Simulation summary

formula; space group; system; method; remark; substitution energy E_sub [eV]
monoclinic S3Se2Y6; C2/m; hafnium at the yttrium position (next to 6 S), 1 in 18; r2SCAN+SOC; doubtful: it includes the strain energy of another functional's geometry; 2.31
hexagonal CrRu3; P-6m2; tungsten at the chromium position, 1 in 9; MACE-MPA-0 (machine-learned potential); -; -0.21
orthorhombic As2GaIn; Pmm2; phosphorus at the arsenic position (next to 3 Ga and 1 In), 1 in 12; SevenNet-l3i5 (machine-learned potential); -; -0.07
hexagonal C2SiTi; P6_3mc; antimony at the silicon position, 1 in 8; optB88-vdW; doubtful: it includes the strain energy of another functional's geometry; 3.34
HfSb2; I4/mcm; Zr substituting for Hf, 1 in 8; PET-MAD-S 1.6 (machine-learned potential); -; -0.47
zinc-blende ZnS; -; boron at the zinc position, 1 in 27; r2SCAN+D3(BJ)-ATM; doubtful; 3.90
trigonal Be2LiNaP2; P-3m1; gallium at the beryllium position, 1 in 8; r2SCAN+rVV10; -; 1.37
monoclinic Br5Cs2Li3; C2/m; tellurium at the bromine position (4-fold site), 1 in 15; PET-OMat-S+D3(BJ) (machine-learned potential); -; 3.23